Simulation summary

We ran DFT-PBEsol on SiO2 (P41212) (α-cristobalite structure, in tension along [110], other stresses relaxed) (remark: past the first instability in r2SCAN) and found that its true tensile stress (at 32.5% tensile strain) is 35.1 GPa, its true tensile stress (at 35% tensile strain) is 39.1 GPa, its true tensile stress (at 37.5% tensile strain) is 43.1 GPa, its true tensile stress (at 40% tensile strain) is 47.0 GPa, its true tensile stress (at 42.5% tensile strain) is 50.8 GPa and its true tensile stress (at 45% tensile strain) is 54.3 GPa.

We ran harmonic transition-state theory on rev-vdW-DF2 on the reaction cyclo[C(O)CCH2CHCCCH2CH2]* + O* → cyclo[C(O)CCHCHCCCH2CH2]* + OH* on Ir(100) (remark: this method missed its lab check on barriers) and found that its log10 of the forward rate constant in s⁻¹ (200 °C, per site at unit coverages) is 0.4, its log10 of the forward rate constant in s⁻¹ (300 °C, per site at unit coverages) is 2.6, its log10 of the forward rate constant in s⁻¹ (400 °C, per site at unit coverages) is 4.2 and its log10 of the backward rate constant in s⁻¹ (300 °C, per site at unit coverages) is 1.2.

We ran DFT (r2SCAN) on an O atom (bonded to 3 Ga and 1 Zn; 2.80 Å from the defect) at an O vacancy holding one H (charge +1; as H on metal; the missing O was bonded to 2 Ga and 1 Zn; nearest metals Ga at 1.9 Å, Ga at 1.9 Å, Zn at 2.3 Å, Zn at 3.6 Å and Zn at 3.7 Å) in amorphous In-Ga-Zn-O (In:Ga:Zn = 1:4:1) (remark: such values missed their lab check; a learned potential made the glass) and found that its quadrupole coupling C_Q of ¹⁷O is -2.96 MHz and its field-gradient asymmetry η is 0.49.

We ran PBEsol ΔSCF on HSE06 geometries on a Si atom (bonded to 3 O at 1.66 to 1.67 Å and 1 Hf at 3.08 Å; 1.4 Å from the defect's centre; 2.6 Å into the amorphous SiO2 from the Si/SiO2 interface at the channel's lower face) at an O vacancy (charge 0; 2.6 Å into the amorphous SiO2 from the SiO2/HfO2 interface nearest the channel's lower face) in a stack of HfO2 on Si(001) with an interfacial SiO2 layer (remark: atoms' shifts narrowly missed their lab check; one small model of the interface; the frozen core made Si's shifts 12% too large in test molecules) and found that its core-level Si 2p binding-energy shift (relative to the same atom without the defect) is -1.27 eV, its initial-state part of the Si 2p shift (relative to the same atom without the defect) is -0.65 eV and its final-state (screening) part of the Si 2p shift (relative to the same atom without the defect) is -0.62 eV.

When a Cl atom (in Cl3OW; bonded to W, and to 3 Mo of the surface) of reacted WOCl4 (split into Cl3OW (on Mo) and Cl (on Mo)) on bare Mo(110) (coverage 0.89 per nm²) is calculated with r2SCAN ΔSCF on r2SCAN+rVV10 geometries (remark: its lab check passed, but had no case like this; other products may be lower), the core-level Cl 2p3/2 binding energy (from the Fermi level, calibrated to one measured line) is 199.61 eV.

We ran r2SCAN on HSE06 geometries on C on O's site next to N on O's site in monoclinic ZrO2 (P21/c) (charge 0, spin 1/2, on the O site with 4 Zr at a mean 2.21 Å and the O site with 3 Zr at a mean 2.09 Å, about C1 symmetry, nucleus: Zr with 6 O at 2.08 to 2.21 Å and 1 C at 2.46 Å, 3.04 Å from the atom with the most spin) (remark: this charge is never the stable one; the isotropic part lacks core polarization; in a test radical the isotropic part was over 25% off the all-electron value) and found that its axial ⁹¹Zr hyperfine coupling b (A∥ = a + 2b) is -10.0 MHz.

When a pair made of hafnium at the aluminum position and silicon at the aluminum position in α-Al2O3 (charge -1, spin 1/2, about C3 symmetry, nucleus: O with 4 Al at 1.83 to 1.99 Å, 4.14 Å from the atom with the most spin, mean of 3 alike) is calculated with r2SCAN on HSE06 geometries (remark: this charge is never the stable one; in a test radical the isotropic part was over 25% off the all-electron value), the isotropic ¹⁷O hyperfine coupling a is -6.30 MHz and the axial ¹⁷O hyperfine coupling b (A∥ = a + 2b) is -0.50 MHz.

When a Ga atom (bonded to 4 O; 3.08 Å from the defect) at an O vacancy (charge +2; the missing O was bonded to 1 Ga and 3 Zn; nearest metals Zn at 2.3 Å, Zn at 2.4 Å, Zn at 2.5 Å, Ga at 3.1 Å and Zn at 3.4 Å) in amorphous Ga-Zn oxide (Ga:Zn = 1:5) is calculated with LAK on r2SCAN geometries (remark: such values missed their lab check; a learned potential made the glass; includes a lasting rearrangement of the glass), the quadrupole coupling C_Q of ⁷¹Ga is 23.5 MHz.

When a pair made of a bismuth substitutional and a phosphorus substitutional in Ge (total magnetic moment 0 μB for q = +2 and 1 μB for q = +1) is calculated with DFT (r2SCAN) (remark: one charge is never the lowest (negative U); the pair isn't bound at some charges; from an extrapolated curve; such barriers missed their lab check, and real ones can be far lower), the classical capture barrier from the configuration-coordinate curves (electron capture at charge +2) is 0.21 eV, the Marcus capture barrier (electron capture at charge +2) is 0.09 eV and the Marcus capture barrier (hole capture at charge +1) is 0.00 eV.

We ran DFT-PBEsol on a single Al adatom at a B step (with a triangular microfacet) of Au(111) (remark: the adatom is metastable, as it's lower once it enters or rearranges the surface) and found that its energy at the step's foot relative to the terrace is -0.760 eV.

We ran HSE06 on r2SCAN geometries on an In atom (bonded to 5 O; 2.69 Å from the defect) at interstitial H (charge -1; as a hydroxyl; nearest metals In at 2.4 Å, In at 2.7 Å, In at 2.7 Å, In at 3.3 Å and In at 3.4 Å) in amorphous In-Zn oxide (In:Zn = 2:1) (remark: such values missed their lab check, which had only other elements; a learned potential made the glass; it may ionize in a larger cell; metals trap two of the electrons, and in HSE06 such forms are almost never as stable as charge +1) and found that its quadrupole coupling C_Q of ¹¹⁵In is 181 MHz.

We ran DFT (r2SCAN) on an O atom (bonded to 3 Ga; 3.08 Å from the defect) at an O vacancy holding two H (charge 0; as two H on metals; the missing O was bonded to 2 Ga and 1 Zn; nearest metals Ga at 1.7 Å, Ga at 1.9 Å, Zn at 2.0 Å, Ga at 3.0 Å and Ga at 3.2 Å) in Ga-Zn-O in the amorphous phase (Ga:Zn at. ratio 5:1) (remark: such values missed their lab check; a learned potential made the glass) and found that its quadrupole coupling C_Q of ¹⁷O is 6.48 MHz and its field-gradient asymmetry η is 0.12.